rutile TiO2 with 2 Y for Ti and 1 O vacancy in 8 formula units, lowest arrangement found, (110) film clamped to the lattice of IrO2, space group P1 / LDA (remark: not checked against measurements; the rutile cell may be better seen as another phase, as it has trigonal-prismatic sites; the rutile cell is partly reconstructed; for one orientation of the dopants) / deformation energy vs. the unstressed lattice 44.2 meV per formula unit / mean in-plane stress σ_∥ (tension positive) -1.1 GPa